At the DFT-PBEsol level, S1 Sc1 Se1 in C2/m shows a density of states within about 0.4 eV of the Fermi level of 0.151 states/eV per atom.
According to v2-sregTM, a 2D sheet of Fe2 Ga2 S5 in P-3m1 (1 layer thick) (remark: not the ground state) has a largest spin moment on one atom of 3.442 μB.